{"formula": "Si2CSn", "sg": "R3m, No. 160", "case": "point defect V_Sn (q = 0), simulation box of 28 atoms", "xc": "DFT (PBE)", "average outward relaxation of the first-neighbor shell around the defect [Å]": 0.386, "max. displacement of host atoms [Å]": 0.388}
{"formula": "HAlSe2", "sg": "Pnma, No. 62", "case": "point defect V_Se (q = 0) (3-fold site), simulation box of 32 atoms", "xc": "DFT (PBEsol)", "average outward relaxation of the first-neighbor shell around the defect [Å]": -1.721, "max. displacement of host atoms [Å]": 1.984}
{"formula": "SrCaTi2O6", "sg": "I-42m", "case": "neutral Ti vacancy, 40-atom cell", "xc": "r2SCAN meta-GGA", "average outward relaxation of the first-neighbor shell around the defect [Å]": 0.087, "max. displacement of host atoms [Å]": 0.224}
{"formula": "cubic BAs", "case": "point defect V_As (q = 0), simulation box of 32 atoms", "xc": "r2SCAN meta-GGA", "average outward relaxation of the first-neighbor shell around the defect [Å]": 0.129, "max. displacement of host atoms [Å]": 0.129}